Calculated properties

ordered PtAl₀.₂₅Ga₀.₇₅ in Im3̄m, #229 by DFT (r2SCAN) (remark: doubtful: the cell and its end members may not have kept one structure) → energy of mixing from PtAl and PtGa in the Pm-3m structure 11.27 meV/atom